Q: What does PBEsol on r2SCAN+rVV10 geometries give for Al-for-Hf substitution at the (010)-plane 180° ferroelectric domain wall in o-phase (Pca2_1) HfO2 (tetragonal mode preserved across the wall, polar layers in registry, charge state -1, defect at (0, 0, 0) in the nonpolar parent cell, one defect per 53 Å² of wall, wall motion with O remaining inside its cation tetrahedron) (remark: not checked against measurements)?
A: The clean-wall barrier for an equal wall area is 0.234 eV.

Q: What does RPBE on r2SCAN+rVV10 geometries give for a shorted capacitor of wurtzite GaN (0001) between Ta(110) electrodes (8 cation planes thick, bcc Ta strained to fit the film, single domain) (remark: not checked against measurements; an interface reacted; carriers spilled into the film in r2SCAN+rVV10, so barriers and fields reflect a pinned band edge, not the interface)?
A: The internal electric field along the film normal (positive along the polarization) is 7.3 MV/cm.

Task: estimate the HSE06+rVV10 on r2SCAN+rVV10 geometries result for one Co atom on free-standing monolayer 1H-WSe2 with one W vacancy (where it lands from above, in a periodic sheet of 80 atoms).
Answer: highest occupied level relative to vacuum on the atom side -5.28 eV and E_LUMO − E_vac (atom side) -4.38 eV

Q: What does LAK on r2SCAN geometries give for a Zn atom (bonded to 4 O at 1.91 to 2.03 Å) in a-InGaZnO4 (low density, 5.53 g/cc) (defect-free quenched configuration #2) (remark: such values missed their lab check; a learned potential made the glass)?
A: The QCC C_Q for Zn-67 is 19.4 MHz.

Q: What does ωB97M-V/SMD//B3LYP-D4 give for the second intermediate in the aqueous cleavage of the Si-Si bond of Si(OH)2-Si on an edge of a ten-atom cage cut from silicon and capped with H, as on a (100) face (a cluster model of silicon) by OH⁻ (3 further explicit waters, etchant at 1 mol/L, associative path; at this point: with the bond broken and a new group on the center)?
A: The IAO-derived charge of the silicon center is 1.58 e and the charge of the departing Si atom in the intrinsic atomic orbital basis is -0.43 e.

Q: What does harmonic transition-state theory on rev-vdW-DF2 give for the reaction NH3* + Cl* → NH2* + HCl* on the N/Ti-terminated TiN(100) surface (remark: this method missed its lab check on barriers; freeing the products takes more than this barrier; a lower minimum lies just before the saddle; no saddle, and the path may rise further; a reactant or product has no intact minimum)?
A: The common logarithm of the rate constant of the forward reaction in s⁻¹ per site, at 200 °C and unit coverages is -5.5, the common logarithm of the rate constant of the forward reaction in s⁻¹ per site, at 300 °C and unit coverages is -2.1 and the common logarithm of the rate constant of the forward reaction in s⁻¹ per site, at 400 °C and unit coverages is 0.4.

Q: What does DFT (r2SCAN) give for the H_i–H_i center in alpha-Al2O3 (charge 0, atom: Al with 6 O at 1.90 to 1.96 Å, 2.0 Å from the defect)?
A: The net Bader charge on Al in the ground state is 2.52 e and the shift in the QTAIM atomic charge of Al from its value in the defect-free crystal is 0.01 e.

Task: estimate the r2SCAN+rVV10 result for C2H4 on the 2×1 reconstructed Si(100) surface terminated by one Cl per dimer atom (coverage 0.85 per nm², reacted: 2 of its C on 1 Si, inserted into a surface bond, and in the surface 1 Si-Si bond opened) (remark: not checked against measurements; other products may be lower).
Answer: adsorption energy of the reacted state relative to the gas-phase molecule (negative if exothermic) -0.65 eV

Task: estimate the PBEsol on rescaled r2SCAN geometries result for a freestanding (110) thin film (t = 0.75 nm) of CoSi2 (Fm-3m) (thickness: 4 atomic layers, top-side adsorbate: ordered F at 5 atoms/nm², temperature: 300 K, transport direction: [1-10]) (remark: not checked against measurements).
Answer: ballistic conductance per unit width 5.60 G₀/nm, conductance per unit cross-section in the ballistic limit 0.578 ×10¹⁵ S/m², per-area ballistic conductance ratio (G/A)/(G/A)_bulk 0.719, CRTA conductivity divided by the bulk value at identical τ 0.399 and ballistic conductance relative to the clean film along the same crystal direction 0.767

Task: estimate the PBE0-D3(BJ) on r2SCAN+rVV10 geometries result for the reaction Si-N + NH3 → Si-NH2 + H-N of one molecule with one Si-N bond in non-crystalline Hf2Si2O5N2 (on average for 3 bonds taken as representative) (remark: the same calculation in r2SCAN+rVV10 missed its lab check on reaction energies; a learned potential made the glass; the search is unsure in glasses with a metal; at some sites the attacked bond doesn't fully break).
Answer: energy of the product minus that of the free molecule plus the empty glass 1.18 eV

Q: What does r2SCAN+rVV10 give for tetragonal (P42/nmc) HfO2 with Pr on 12.5% of the cation sites and compensating vacancies on 3.12% of the O sites (stress-free, one quasi-random Hf28Pr4O62 cell) (remark: the tetragonal cell is distorted, and is tetragonal only on average; the cell is held, and may deform if free)?
A: The effective infrared-active mode frequency is 180 cm⁻¹.

Task: estimate the r2SCAN-D4//ωB97X-D3(BJ) result for the gas-phase ion-pair formation e⁻ + MoCpH(CO)2 → MoH(CO)2⁺ + Cp⁻ + e⁻ (remark: not checked against measurements; a ground state's spin is unsure).
Answer: 0 K thermochemical threshold energy 10.05 eV

Task: estimate the r2SCAN ΔSCF on HSE06 geometries result for a Hf atom (bonded to 5 O at 1.93 to 2.21 Å; 0.5 Å into the amorphous SiO2 from the SiO2/HfO2 interface nearest the channel's upper face) in a stack of Al-doped HfO2/SiO2 on Si(001) (remark: atoms' shifts narrowly missed their lab check; one small model of the interface; a final state kept from drawing electrons into an empty level; the frozen core made Hf's shifts 21% too large in test molecules; includes this model's interface dipole).
Answer: Hf 4f binding energy shift relative to the average inside the amorphous HfO2 -0.52 eV

Q: What does LAK ΔSCF on r2SCAN geometries give for an In atom (with a share of the trapped electrons; neighbours O at 2.12, 2.15 and 2.16 Å; nearest metal Zn at 3.12 Å; 3.01 Å from the defect) at interstitial H (charge -1; as a hydroxyl; nearest metals Zn at 2.6 Å, In at 2.7 Å, In at 2.8 Å, Zn at 2.9 Å and Zn at 2.9 Å) in amorphous In-Zn oxide (In:Zn = 1:3) (remark: not checked against measurements; a learned potential made the glass; it may ionize in a larger cell; metals trap two of the electrons, and in HSE06 such forms are almost never as stable as charge +1; without the cell's charged background, about 0.2 eV higher per unit of positive charge)?
A: The core-electron binding energy shift ΔCEBE of In 3d from the In mean in the defect-free film is -0.75 eV.

Q: What does scalar-relativistic r2SCAN give for a two-atom system of uncharged Mg and Hf in free space (spin treatment: unrestricted, state: lowest found)?
A: The ⟨S²⟩ at 0.25 Å is 2.07, the ⟨S²⟩ at 0.3 Å is 2.00, the ⟨S²⟩ at 0.35 Å is 2.00, the ⟨S²⟩ at 0.4 Å is 2.00, the ⟨S²⟩ at 0.45 Å is 2.00 and the ⟨S²⟩ at 0.5 Å is 2.01.

Q: What does r2SCAN+rVV10//rev-vdW-DF2 give for the reaction Mo(NH2)Cl3* → Mo(NH2)Cl2* + Cl* on Mo/N-terminated β-Mo2N(001) (remark: the same calculation in rev-vdW-DF2 missed its lab check; may include the slab's own magnetism)?
A: The intrinsic activation energy of the surface step, from the adsorbed reactant is 0.73 eV.

Task: estimate the harmonic transition-state theory on r2SCAN+rVV10//rev-vdW-DF2 result for the reaction CH3CCH* → CH3CC* + H* on Si-terminated PtSi(011) (axes b < a < c) (remark: the same calculation in rev-vdW-DF2 missed its lab check on barriers).
Answer: log₁₀ of the forward rate constant k_f (s⁻¹) at 200 °C -6.5, log₁₀ of the forward rate constant k_f (s⁻¹) at 300 °C -2.8, log₁₀ of the forward rate constant k_f (s⁻¹) at 400 °C -0.2, base-10 logarithm of the per-site reverse rate constant in s⁻¹ at 300 °C and unit coverages -1.3 and common logarithm of the reaction probability per molecule striking the surface from the gas at 300 °C 0.0

Q: What does HISS give for a near-interface Si dangling bond with two C and one N back-bonds at nitrided SiO2 on 4H-SiC(11-20) (0.7 Å into the 4H-SiC from interface 1, Fermi level at the VBM of 4H-SiC, against H2 molecules) (remark: one site in one model; not checked against measurements)?
A: The defect formation energy with the hydrogen-passivated site as the starting structure, charge +1 is 0.11 eV, the defect formation energy with the hydrogen-passivated site as the starting structure, charge 0 is 1.75 eV and the defect formation energy with the hydrogen-passivated site as the starting structure, charge -1 is 4.97 eV.

Task: estimate the DFT (PBEsol) result for the band of the O-H stretch of OH bonded to Ga (4 modes per cell) on hydroxylated β-Ga2O3(010) surface with 5.8 terminal and 5.8 bridging OH groups per nm² (lateral cell size 1.4 nm²) (remark: not checked against measurements; rough, from few k-points).
Answer: per-cell infrared absorption intensity summed over x and y in the surface plane 350 km/mol

Task: estimate the hybrid DFT (HSE06) result for a-HfO2/a-InGa3Zn2O8 interface with a nearby oxygen vacancy (z = 0.7 Å into a-InGa3Zn2O8 (z = 0 at interface 1), bonding neighbors: 1 Ga, 1 Hf, 1 Zn) (remark: one site in one model).
Answer: total spin magnetisation in charge state +1 1 μB, minimum cross-vacancy Ga-Zn distance, q = +1 2.72 angstrom and maximum on-site spin moment from Hirshfeld partitioning, on Ga, charge state +1 0.32 μB

Q: What does r2SCAN+rVV10 give for H2 on the 2×1 reconstructed Ge(100) surface terminated by one Cl per dimer atom (molecular adsorbate, areal density 0.78 nm⁻²)?
A: The closest-contact distance between adsorbate H and surface Cl atoms not bonded to each other is 3.22 angstrom and the largest H-H bond length change, adsorbed minus free molecule is 0.002 angstrom.

Q: What does hybrid DFT (HSE06) give for V_N in wurtzite AlN (M_tot = 0 μ_B at q = -1, M_tot = 1 μ_B at q = -2) (remark: the spin is unsure)?
A: The offset ΔQ of the potential energy curve minima for charge states -1 and -2 is 2.93 amu^½ Å and the max. atomic displacement, -1/-2 is 0.29 angstrom.

Q: What does ωB97X-D3(BJ) give for gaseous Ti(GeH3)Cl3⁻ (doublet, anion of: trichloro(germyl)titanium)?
A: The lowest spin population on an individual chlorine atom from Hirshfeld analysis is 0.01 and the maximum Hirshfeld spin population on a single Cl atom is 0.03.

Task: estimate the transition-state theory on RPBE with PBEsol's prefactor result for a single Rh adatom on Rh(111) with Pt in a quarter of its top layer (remark: not checked against measurements; functionals disagree on its spin; the added element's arrangement is assumed).
Answer: surface-diffusion hop rate per path, lowest-barrier direction, 25 °C 1.6e+09 s⁻¹, surface-diffusion hop rate per path, lowest-barrier direction, 100 °C 6.8e+09 s⁻¹, surface-diffusion hop rate per path, lowest-barrier direction, 250 °C 3.4e+10 s⁻¹ and surface-diffusion hop rate per path, lowest-barrier direction, 400 °C 8.5e+10 s⁻¹

Task: estimate the scalar-relativistic MP2 result for a two-atom system of uncharged Sr and Hf in free space (energies in the center-of-mass system, collision at zero impact parameter, lowest state found) (remark: not checked against measurements; lacks spin-orbit coupling, which matters here).
Answer: r_min at 1 eV 2.492 angstrom, r_min at 3 eV 2.182 angstrom, r_min at 10 eV 1.776 angstrom, r_min at 30 eV 1.485 angstrom and r_min at 100 eV 1.185 angstrom

Task: estimate the rev-vdW-DF2 result for inward diffusion of O at the Ru/Si-terminated CsCl-type RuSi(110) surface (oxygen coverage 1.4 nm⁻², from the most favorable site on the surface to the most favorable one at most 2.15 Å beneath it) (remark: not checked against measurements).
Answer: overall activation energy (no ZPE) 3.28 eV, ZPE-corrected barrier minus uncorrected barrier -0.01 eV and frequency factor at 300 °C 5.2e+12 s⁻¹

Task: estimate the hybrid DFT (HSE06) result for an O vacancy with added 2 H near the interface of HfO2 on Si(001) (0.3 Å into the amorphous HfO2 from interface 1, the upper (001) face of Si against HfO2) (remark: one site in one model; the passivant doesn't stay bonded at the defect; its depth differs with its charge; this method missed its lab check).
Answer: isotropic Si-29 hyperfine coupling constant of the atom with the largest spin density, charge state +3 -299.4 MHz

Q: What does r2SCAN+rVV10 give for the reaction HI(g) → I(surface) + 1/2 H2(g) on initially bare Ir(111), after adsorbing 5.2 I per nm² (0.76 nm² cell) (remark: this method missed its lab check)?
A: The average ΔE of reaction over the coverage range from zero to the present coverage is -2.08 eV.

Q: What does optB86b-vdW give for a bilayer of WSSe (S-W-Se from the bottom) on MoSSe (Se-Mo-S from the bottom) in AbA AcA stacking (bottom-up stacking notation, uppercase anions, strained into a commensurate 1×1 cell) (remark: not checked against measurements; sensitive to the choice of valence shells)?
A: The stacking energy relative to AbA BaB is 68.82 meV per unit cell and the interlayer distance between facing atomic planes is 3.601 angstrom.

Q: What does r2SCAN+rVV10 give for single Al atom on freestanding monolayer 1H-MoSe2 with one Mo and three adjacent Se atoms removed from the upper face (remark: not checked against measurements; leaving the opening costs more)?
A: The energy barrier for penetration through the sheet from above, measured from the landing site is 0.40 eV and the through-sheet diffusion barrier from below, starting at the landing site is 0.02 eV.

Q: What does RPBE ΔSCF on r2SCAN+rVV10 geometries give for a surface Ti atom (bonded to 8 Si, and to Cl of the adsorbate; level with the adsorbate-free surface's top heavy atom; one of 2 alike) beside intact adsorbed SiCl4 on bare (001) surface of C54-TiSi2 (0.64 nm⁻² coverage) (remark: its lab check passed, but had no case like this; the thin slab distorts; the surface is metastable, as it has a lower form; its calibration, in a metal, may not carry over; at best metastable, as a reacted form is lower)?
A: The Ti 2p3/2 binding energy (referenced to the Fermi level, calibrated to one measured line) is 453.81 eV.

Task: estimate the r2SCAN+rVV10 result for a gain peak (mostly the antisymmetric Si-H stretch of SiH3 bonded to Si) in the infrared difference spectrum (after less before, reacting groups only, field normal to the surface, 20 cm-1 line width) of the step Si2H6(g) → Si2H5* + H* (at the two atoms of one dimer (bare Si and bare Si)) on clean Si0.25Ge0.75(001)-2×1 (lateral cell size 2.5 nm²) (remark: the product may have lower forms).
Answer: vibrational frequency in the harmonic approximation 2219 cm⁻¹